Simulation summary

We ran r²SCAN on BaRh3Pb2 (space group P6/mmm, no. 191) (fixed BaRh3Sn2 cell) and found that its theoretical electronic band gap is 0.00 eV. We ran HSE06 on Mg5Be2Se3Te4 (space group R3m, no. 160) and found that its theoretical electronic band gap is 2.55 eV. We ran PBEsol on ScPt2Ga7 (space group I4/mmm) (+2.4% biaxial strain in the (110) plane) and found that its average volume per atom is 17.4 Å³ per atom. We ran HSE06 on chalcopyrite CuAlTe2 and found that its electron band mass is 0.14 m_0.